Calculated properties

[r²SCAN] a-InGaZnO4 (low density, 5.24 g/cc), Ga atom (neighbours O at 1.81, 1.84 and 1.87 Å; H at 1.62 Å; nearest metal Zn at 3.13 Å; 1.6 Å from the defect) at an O vacancy holding one H (charge +1; as H on metal; the missing O was bonded to 1 In, 1 Ga and 1 Zn; nearest metals Ga at 1.6 Å, Zn at 2.1 Å, In at 2.5 Å, Zn at 3.0 Å and In at 3.6 Å) (remark: not checked against measurements; a learned potential made the glass; without the cell's charged background, about 0.2 eV higher per unit of positive charge; with the core hole its sign may differ): initial-state ΔBE(Ga 1s) vs. the Ga mean in the defect-free film = 0.52 eV, initial-state ΔBE(Ga 1s) vs. the same atom without the defect = 0.76 eV